Computed values

r²SCAN+rVV10 gives SnNb7S16 (space group Pmma) a ΔHf of -1.07 eV atom⁻¹.

DFT-r2SCAN gives TaB (space group Cmcm) a ΔHf of -0.88 eV atom⁻¹.

DFT-HSE06 predicts that BP (space group P63mc) has a ΔHf of -0.49 eV atom⁻¹. In the lab, BP (phase not stated) shows a formation enthalpy of -27.6 kcal/mol (298 K, crystalline, fluorine bomb calorimetry).

DFT-r2SCAN predicts that RbBa2HfTaO7 (space group P4/mmm) has a ΔHf of -3.22 eV atom⁻¹.

DFT-r2SCAN gives Ag24RuSb7O32 (space group C2) a ΔHf of -0.74 eV atom⁻¹.

r²SCAN+rVV10 predicts that KB2C4N (space group P1) has a ΔHf of -0.44 eV atom⁻¹.

DFT-r2SCAN predicts that Rh3Pd5Zn6Te (space group Pmm2) has a ΔHf of -0.48 eV atom⁻¹.

DFT-r2SCAN predicts that V15AlB16 (space group Pmm2) has a ΔHf of -0.85 eV atom⁻¹.

DFT-r2SCAN predicts that ScRhGe (space group P-62m) has a ΔHf of -1.06 eV atom⁻¹.

r²SCAN+rVV10 predicts that half-Heusler MnPtBi has a ΔHf of -0.37 eV atom⁻¹.

r²SCAN+rVV10 predicts that Ba6In2O (space group C2/m) has a ΔHf of -0.93 eV atom⁻¹.

DFT-PBEsol gives Rb3PbLa4Ta5O21 (space group Pm) a ΔHf of -2.86 eV atom⁻¹.

r²SCAN+rVV10 predicts that YAlSiTe (space group P-3m1) has a ΔHf of -0.77 eV atom⁻¹.

r²SCAN+rVV10 gives Mg9W4Mo4(OH)2N16 (space group P-3m1) a ΔHf of -1.23 eV atom⁻¹.

DFT-r2SCAN predicts that Ca4SnTe5 (space group P21/m) has a ΔHf of -1.52 eV atom⁻¹.

DFT-PBEsol predicts that ordered UGe0.5Si2.5 (space group I4/mmm) has a ΔHf of -0.41 eV atom⁻¹.

r²SCAN+rVV10 gives HgCd3Te2Se2 (space group Pmn21) a ΔHf of -0.50 eV atom⁻¹.

DFT-r2SCAN gives Li3CoSn2O8 (space group P-1) a ΔHf of -1.66 eV atom⁻¹.

r²SCAN+U predicts that Ni5SnO8 (space group Cmmm) has a ΔHf of -1.23 eV atom⁻¹.

DFT-r2SCAN gives Ba2Sc8In2Ga2O3 (space group I4/mmm) a ΔHf of -1.50 eV atom⁻¹.

DFT-r2SCAN predicts that SmGaN (space group P4/nmm) has a ΔHf of -1.11 eV atom⁻¹.

r²SCAN+U gives Cr2Mo3O12 (space group R-3c) a ΔHf of -2.06 eV atom⁻¹.

r²SCAN+rVV10 predicts that InNbO3 (space group R3m) has a ΔHf of -2.22 eV atom⁻¹.

DFT-r2SCAN gives NdYB2N4 (space group R32) a ΔHf of -1.58 eV atom⁻¹.

DFT-r2SCAN gives BiTaO4 (space group Pbcn) a ΔHf of -2.40 eV atom⁻¹.

r²SCANh predicts that CuHg2Cd8MoTe8Se4 (space group Cm) has a ΔHf of -0.45 eV atom⁻¹.

DFT-r2SCAN gives Ru3Ta4O14 (space group P42/mnm) a ΔHf of -2.35 eV atom⁻¹.

r²SCAN+rVV10 gives Ba2LaAg5Se6 (space group C2/m) a ΔHf of -1.21 eV atom⁻¹.

DFT-r2SCAN predicts that Zr2AlSi2 (space group Immm) has a ΔHf of -0.79 eV atom⁻¹.

DFT-r2SCAN predicts that SrGa2Se4 (space group Fddd) has a ΔHf of -1.24 eV atom⁻¹.

PBE0 gives NaLiCa2Lu2Si2O8F4 (space group I41/acd) a ΔHf of -3.36 eV atom⁻¹.

r²SCAN+rVV10 gives ordered Bi2Se2.5S0.5 (space group Cm) (non-spin-polarized) a ΔHf of -0.36 eV atom⁻¹.